{"compound": "La2AlP3 (lanthanum aluminum phosphide)", "space_group": "C2/c", "method": "r²SCAN", "electron effective mass along b [m0]": 0.61, "electron effective mass m_e* at 13° to [101] [m0]": 1.2, "electron effective mass m_e* at 28° to [10−1] [m0]": 1.5}
{"compound": "strontium pyrovanadate", "space_group": "C2/m", "method": "r²SCAN", "electron effective mass m_e* at 17° to [10−1] [m0]": 2.6, "electron effective mass m_e* at 7° to [101] [m0]": 3.8, "electron effective mass along b [m0]": 16}
{"compound": "Ca2N2Se", "space_group": "P-1", "method": "r²SCAN", "conduction-band effective mass 10° off the bc-plane normal [m0]": 0.56, "electron effective mass m_e* at 9° from c [m0]": 1.2, "conduction-band effective mass at 9° to the b direction [m0]": 1.9}
{"compound": "C30H26N4S4", "space_group": "P-1", "method": "r²SCAN+rVV10", "conduction-band effective mass 14° off the bc-plane normal [m0]": 2.5, "electron effective mass m_e* at 15° to [01−1] [m0]": 6.9, "conduction-band effective mass at 20° to the b direction [m0]": 14}
{"compound": "RbLi2BiI6 (rubidium lithium bismuth iodide)", "space_group": "R-3", "method": "r²SCAN+rVV10", "in-plane electron effective mass m*_ab [m0]": 2.3, "electron effective mass along c [m0]": 5.6}
{"compound": "Fr5AuPoO2", "space_group": "P4/mmm", "method": "r²SCAN+rVV10", "in-plane electron effective mass m*_ab [m0]": 0.47, "electron effective mass along c [m0]": 0.34}
{"compound": "LaPaV2O8", "space_group": "I-4", "method": "r²SCAN", "in-plane electron effective mass m*_ab [m0]": 3.9, "electron effective mass along c [m0]": 5.1}
{"compound": "La7Mo7O30", "space_group": "R-3", "method": "r²SCAN+U", "in-plane electron effective mass m*_ab [m0]": 2.8, "electron effective mass along c [m0]": 1.4}
{"compound": "La3N11Si6", "space_group": "P4bm", "method": "r²SCAN", "in-plane electron effective mass m*_ab [m0]": 1.8, "electron effective mass along c [m0]": 31}
{"compound": "Tl8NpS6 (thallium neptunium sulfide)", "space_group": "R-3", "method": "r²SCAN+rVV10", "in-plane electron effective mass m*_ab [m0]": 5.8, "electron effective mass along c [m0]": 5.1}
{"compound": "C24H20CdN10O6", "space_group": "P-1", "method": "r²SCAN+rVV10", "electron effective mass m_e* at 5° to [1−10] [m0]": 1.2, "electron effective mass m_e* at 6° from c [m0]": 24, "electron effective mass m_e* at 18° to [110] [m0]": 28}
{"compound": "Ca2CeWO6 (calcium cerium tungsten oxide)", "space_group": "R-3", "method": "r²SCAN+U", "in-plane electron effective mass m*_ab [m0]": 2.7, "electron effective mass along c [m0]": 1.6}
{"compound": "Hg2CdS3 (mercury cadmium sulfide)", "space_group": "Cmc21", "method": "r²SCAN+rVV10", "electron effective mass along b [m0]": 0.069, "electron effective mass along [100] [m0]": 0.069, "electron effective mass along c [m0]": 0.071}
{"compound": "In2IrO6 (indium iridium oxide)", "space_group": "P42/mnm", "method": "r²SCAN", "in-plane electron effective mass m*_ab [m0]": 2.8, "electron effective mass along c [m0]": 3.1}
{"compound": "scandium niobate", "space_group": "I41/a", "method": "r²SCAN", "in-plane electron effective mass m*_ab [m0]": 1.7, "electron effective mass along c [m0]": 46}
{"compound": "barium bromate", "space_group": "Fdd2", "method": "r²SCAN", "electron effective mass along [100] [m0]": 2.1, "electron effective mass along c [m0]": 3.0, "electron effective mass along b [m0]": 4.2}